Q: What does DFT-r2SCAN give for a defect pair of K in an interstitial position and a Mg substitutional on Si in α-quartz silica (defect charge of -1) (remark: such values missed their lab check)?
A: The Si 2p binding energy shift relative to defect-free bulk in the initial-state approximation (single atom 3.1 Å from the defect centre) is -1.66 eV, the O 1s binding energy shift relative to defect-free bulk in the initial-state approximation (single atom 3.2 Å from the defect centre) is -3.21 eV, the O 1s binding energy shift relative to defect-free bulk in the initial-state approximation (single atom 3.3 Å from the defect centre) is -0.71 eV, the O 1s binding energy shift relative to defect-free bulk in the initial-state approximation (single atom 3.4 Å from the defect centre) is -0.79 eV, the O 1s binding energy shift relative to defect-free bulk in the initial-state approximation (single atom 3.5 Å from the defect centre) is -0.37 eV and the initial-state O 1s core-level binding-energy shift relative to the perfect crystal (single atom 3.8 Å from the defect center, lower value of the 2 inequivalent sites at that distance) is -1.05 eV.

Task: estimate the transition-state theory on ωB97M-V//r²SCAN+rVV10 result for the reaction SiCl2(g) + H* → SiHCl2* (insertion in a surface bond) at a surface Si atom that is rebonded to a step on Si(001)-(2×1):H with rebonded SB steps (4.73 nm² simulation cell) (remark: not checked against measurements).
Answer: decadic logarithm of the rate per available site in 1/s, from the gas phase over the barrier, at 1 Torr and 400 °C -1.3, decadic logarithm of the rate per available site in 1/s, from the gas phase over the barrier, at 1 Torr and 600 °C -0.6, decadic logarithm of the rate per available site in 1/s, from the gas phase over the barrier, at 1 Torr and 800 °C -0.1, decadic logarithm of the rate per available site in 1/s, from the gas phase over the barrier, at 1 Torr and 1000 °C 0.2, lg(k/s⁻¹), adsorbed state → TS, at 400 °C 5.3 and lg(k/s⁻¹), adsorbed state → TS, at 600 °C 6.8

Q: What does scalar-relativistic r²SCAN give for an isolated neutral Cl–Pb atom pair (most stable electronic state found within the spin-unrestricted approach)?
A: The number of spin-up minus spin-down electrons with the atoms 1.3 Å apart is 1, the number of spin-up minus spin-down electrons with the atoms 1.4 Å apart is 1, the number of spin-up minus spin-down electrons with the atoms 1.5 Å apart is 1, the number of spin-up minus spin-down electrons with the atoms 1.6 Å apart is 1, the number of spin-up minus spin-down electrons with the atoms 1.8 Å apart is 1 and the number of spin-up minus spin-down electrons with the atoms 2 Å apart is 1.

Q: What does RPBE give for the [001]-axis Σ29(520) STGB in fcc-Cu (remark: the same calculation in r2SCAN missed its lab check)?
A: The GBE (grain boundary energy) is 0.858 J m⁻².

Task: estimate the harmonic transition-state theory on r²SCAN+rVV10//rev-vdW-DF2 result for the reaction Ti(N(CH3)2)2Cl2* + SiCl3* → Ti(N(CH3)2)2Cl* + SiCl4* on Si-terminated C54-TiSi2(111) (remark: the same calculation in rev-vdW-DF2 missed its lab check on barriers; further bonds break past the saddle).
Answer: log10 of the forward rate coefficient in s⁻¹ per surface site at 200 °C, for unit coverages of the reactants -4.1, log10 of the forward rate coefficient in s⁻¹ per surface site at 300 °C, for unit coverages of the reactants -1.0, log10 of the forward rate coefficient in s⁻¹ per surface site at 400 °C, for unit coverages of the reactants 1.2 and log10 of the reverse reaction rate per site in s⁻¹ at unit coverages and 300 °C 8.1

Q: What does HSE06 on r²SCAN+rVV10 geometries give for Cd-substituted ZnO in the zinc blende structure, with a Cd cation site fraction of 25% (relaxed lattice parameters and positions (zero stress), one Zn36Cd12O48 SQS, no configurational averaging) (remark: this method missed its lab check)?
A: The calculated electronic band gap (counting any defect levels) is 1.88 eV.

Task: estimate the DFT-r2SCAN result for an O atom (of a hydroxyl; neighbours Zn at 1.99 Å (which has 5 O), In at 2.21 Å (6 O), In at 2.45 Å (6 O); H at 0.967 Å; 0.97 Å from the defect) at interstitial H (charge +1; as a hydroxyl; nearest metals Zn at 2.5 Å, Ga at 2.5 Å, In at 2.6 Å, In at 2.8 Å and In at 2.9 Å) in amorphous oxide with a metal composition of In:Ga:Zn = 3:1:2 (remark: such values missed their lab check; a learned potential made the glass).
Answer: NQCC C_Q for ¹⁷O -6.60 MHz and η_Q 0.41

Q: What does DFT-HSE06 give for Sc2Ir5SiB2 (space group P4/mbm) (relaxed using the r2SCAN functional)?
A: The average Fermi velocity is 5.71 ×10⁵ m/s.